Computed values

Formula & Case & Functional & Remark & Result \\
\hline
an O vacancy near the interface of amorphous Al2O3 on monolayer MoS2 & 2.6 Å into the amorphous Al2O3 from interface 2, at a site bonded to 3 Al & HSE06+D3(BJ) & one site in one model; a nearby site is lower; a lower state of another sort isn't counted; not converged with the cell's size; a lower structure may be missing; this method missed its lab check; includes rebonding & vertical level above valence band of monolayer MoS2 (charge +1 to +2) -0.01 eV; relaxation energy after the vertical transition (charge +1 to +2) 1.75 eV; mass-weighted displacement ΔQ between the charge states (+2/+1) 6.8 amu^½ Å \\
vacancy on a Mo site near the interface of amorphous SiO₂ on monolayer MoS₂ & 3.1 Å into the 2D MoS₂ monolayer from interface 1, 6 S nearest neighbours & HSE06+D3(BJ) & one site in one model; a broken-symmetry spin state; this method missed its lab check & vertical level above valence band of monolayer MoS2 (charge +1 to 0) 0.36 eV; relaxation energy after the vertical transition (charge +1 to 0) 0.28 eV; vertical level above valence band of monolayer MoS2 (charge 0 to +1) -0.25 eV; relaxation energy after the vertical transition (charge 0 to +1) 0.33 eV; mass-weighted displacement ΔQ between the charge states (+1/0) 8.4 amu^½ Å \\